Calculations on a C atom (bonded to O and Mo, and to O of the surface) of intact adsorbed Mo(CO)6 on clean m-HfO₂(001) (coverage 0.95 per nm²) with HSE06 ΔSCF on r2SCAN+rVV10 geometries (remark: its lab check passed, but had no case like this; the surface is metastable, as it has a lower form; a bond of the surface opens) yield a C 1s BE (vs. E_vac of the adsorbate-free surface, one-point calibration to experiment) of 292.89 eV. Calculations on a C atom (bonded to 2 H, C and Al; C-C 1.54 Å, C-Al 1.95 Å) of intact adsorbed AlEt2Cl on α-cristobalite SiO2(101) with 4.9 single silanols per nm² (coverage 0.61 per nm²) with r2SCAN ΔSCF on r2SCAN+rVV10 geometries (remark: its lab check passed, but had no case like this) yield a C 1s BE (vs. E_vac of the adsorbate-free surface, one-point calibration to experiment) of 288.68 eV. With PBEsol ΔSCF on r2SCAN+rVV10 geometries, we obtain for a C atom (bonded to 3 H and C; one of 3 alike) of intact adsorbed (3-aminopropyl)triethoxysilane on Ru(0001), with a full layer of H in fcc hollows (coverage 0.63 per nm²) (remark: its lab check passed, but had no case like this; at best metastable, as a reacted form is lower) a C 1s core-level binding energy (CLBE, Fermi-level reference, aligned to one measured peak) of 284.81 eV. With HSE06 ΔSCF on r2SCAN+rVV10 geometries, we obtain for a C atom (in C2H5Zn; bonded to 3 H and C) of reacted ZnEt2 (split into C2H6OZn (with OH from the slab, on O) and C2H5 (on Ge)) on Ge(100)-(2×1), with one OH and one H on each dimer, and every OH on the same side of the row (coverage 0.78 per nm²) (remark: its lab check passed, but had no case like this; other products may be lower) a C 1s BE (vs. E_vac of the adsorbate-free surface, one-point calibration to experiment) of 289.07 eV. Calculations on a C atom (bonded to 3 H and C; one of 2 alike) of intact adsorbed SiH3(NEt2) on Ir(111), with a quarter layer of O in fcc hollows (2×2) (coverage 0.98 per nm²) with r2SCAN ΔSCF on r2SCAN+rVV10 geometries (remark: its lab check passed, but had no case like this; at best metastable, as a reacted form is lower) yield a C 1s core-level binding energy (CLBE, Fermi-level reference, aligned to one measured peak) of 284.12 eV. Calculations on a C atom (bonded to 2 H and 2 C; C-C 1.51 to 1.52 Å) of intact adsorbed BuNH2 on bare W(110) slab (coverage 0.88 per nm²) with PBEsol ΔSCF on r2SCAN+rVV10 geometries (remark: its lab check passed, but had no case like this) yield a C 1s core-level binding energy (CLBE, Fermi-level reference, aligned to one measured peak) of 284.87 eV.